First-principles data

crystal  space group  case  functional  remark  result
CdInTeSe  P4/mmm  +4.5% uniaxial strain along [110]  GGA-PBE  -  density of electronic states g(E) within roughly 0.2 eV on either side of the Fermi level 0.234 states/eV per atom; average band velocity magnitude at EF 10.77 10⁵ m/s
intermetallic NbAg  R3̄m, No. 166  -  GGA-PBE  -  density of electronic states g(E) within roughly 0.2 eV on either side of the Fermi level 0.876 states/eV per atom; average band velocity magnitude at EF 5.677 10⁵ m/s
ordered Sn₀.₅Ge₀.₅P  I4̄2d, No. 122  -  GGA-PBEsol  -  density of electronic states g(E) within roughly 0.2 eV on either side of the Fermi level 0.321 states/eV per atom
SrAl2PbO6  P4/mmm  -  GGA-PBE  -  density of electronic states g(E) within roughly 0.2 eV on either side of the Fermi level 0.536 states/eV per atom
strontium vanadium manganese oxide (Sr₂VMnO₆)  P4/mmm, No. 123  -  GGA-PBEsol  -  density of electronic states g(E) within roughly 0.2 eV on either side of the Fermi level 0.214 states/eV per atom; spin polarization near the Fermi level -25.15 %; maximum site-projected spin moment 2.745 μB
intermetallic NbNiAl₂  I4̄m2, No. 119  biaxial ε∥ = +3%, (001) plane  GGA-PBE  -  density of electronic states g(E) within roughly 0.2 eV on either side of the Fermi level 0.841 states/eV per atom; total energy per atom referenced to zero strain 15.35 meV atom⁻¹; average in-plane stress (σxx + σyy)/2 (tensile > 0) 5.229 GPa
intermetallic ScTaFe₃Pt₃  P4̄m2, No. 115  -  rSCAN  -  density of electronic states g(E) within roughly 0.2 eV on either side of the Fermi level 0.396 states/eV per atom; spin polarization near the Fermi level -87.10 %; maximum site-projected spin moment 2.522 μB
Al₂AsN  P4/mmm, No. 123  -4.5% axial strain in the [100] direction  DFT-LDA  -  density of electronic states g(E) within roughly 0.2 eV on either side of the Fermi level 0.140 states/eV per atom; total energy per atom referenced to zero strain 18.18 meV atom⁻¹; uniaxial stress (tension positive) -11.01 GPa
Ta2NbGe6  C222  -  GGA-PBE  -  density of electronic states g(E) within roughly 0.2 eV on either side of the Fermi level 0.399 states/eV per atom
Heusler TiFe₂Sn  -  biaxial ε∥ = -1%, (001) plane  GGA-PBEsol  doubtful  density of electronic states g(E) within roughly 0.2 eV on either side of the Fermi level 0.139 states/eV per atom
GeSiCSn  P3m1, No. 156  -  GGA-PBEsol  -  density of electronic states g(E) within roughly 0.2 eV on either side of the Fermi level 0.075 states/eV per atom
tantalum chromium aluminum carbide (TaCrAlC)  P3̄m1, No. 164  -  r²SCAN  -  density of electronic states g(E) within roughly 0.2 eV on either side of the Fermi level 0.389 states/eV per atom
WMo6  R-3  -3% biaxial strain in the (0001) plane, other dimensions held  GGA-PBE  -  density of electronic states g(E) within roughly 0.2 eV on either side of the Fermi level 0.585 states/eV per atom
intermetallic MnFe₂Ni  C2/m, No. 12  ε_biax = +2% in the (001) plane, all other strains zero  GGA-PBEsol  doubtful  density of electronic states g(E) within roughly 0.2 eV on either side of the Fermi level 1.472 states/eV per atom; average band velocity magnitude at EF 2.388 10⁵ m/s; spin polarization near the Fermi level -11.31 %; maximum site-projected spin moment 1.774 μB; total energy per atom referenced to zero strain 9.175 meV atom⁻¹; average in-plane stress (σxx + σyy)/2 (tensile > 0) 6.822 GPa
Sn3Si2Ge5  R3m  +1.6% uniaxial strain along [0001], other dimensions held  revPBE+D3(BJ)  -  density of electronic states g(E) within roughly 0.2 eV on either side of the Fermi level 0.067 states/eV per atom
zirconium ruthenium nitride (ZrRuN₂)  P6̄m2, No. 187  same cell size and shape as ZrTiN₂  TPSS  -  density of electronic states g(E) within roughly 0.2 eV on either side of the Fermi level 0.655 states/eV per atom
thallium gallium antimonide (TlGaSb₂)  P4/mmm, No. 123  same cell size and shape as TlGaBi₂  GGA-PBE  -  density of electronic states g(E) within roughly 0.2 eV on either side of the Fermi level 0.599 states/eV per atom
hcp cadmium  -  -  revPBE+D3(BJ)  -  density of electronic states g(E) within roughly 0.2 eV on either side of the Fermi level 0.218 states/eV per atom; average band velocity magnitude at EF 14.34 10⁵ m/s
GeBiAsTe₄  I4̄m2, No. 119  -  AM05  doubtful  density of electronic states g(E) within roughly 0.2 eV on either side of the Fermi level 0.317 states/eV per atom
NaCl-type tin antimonide  -  -  optB86b-vdW  -  density of electronic states g(E) within roughly 0.2 eV on either side of the Fermi level 0.480 states/eV per atom; average band velocity magnitude at EF 12.87 10⁵ m/s; shear modulus (VRH average) 26.36 GPa; Hill-averaged Young's modulus 68.14 GPa; single-crystal elastic constant C11 127.9 GPa; single-crystal elastic constant C12 18.14 GPa
SnGe₄C  P3m1, No. 156  -  r²SCAN  -  density of electronic states g(E) within roughly 0.2 eV on either side of the Fermi level 0.131 states/eV per atom
CuAu-type MgIn  -  ε_biax = +2% in the (110) plane, all other strains zero  PW91  -  density of electronic states g(E) within roughly 0.2 eV on either side of the Fermi level 0.435 states/eV per atom; average band velocity magnitude at EF 12.31 10⁵ m/s
cubic SrRuO3  Pm-3m  at 7.5 GPa  GGA-PBEsol  doubtful  density of electronic states g(E) within roughly 0.2 eV on either side of the Fermi level 0.682 states/eV per atom
HfC  P3m1  -  r2SCAN+rVV10  -  density of electronic states g(E) within roughly 0.2 eV on either side of the Fermi level 0.316 states/eV per atom